[r2SCAN] tetragonal SrPdRuGe2 in I-4m2, #119, on the lattice of SrNiRuGe2: phonon-limited in-plane resistivity ρ_ab at 300 K = 22.57 μΩ cm, phonon-limited resistivity along the c axis at 300 K = 12.28 μΩ cm, EPC constant λ = 0.217, mean free path of electrons at 300 K = 12.72 nm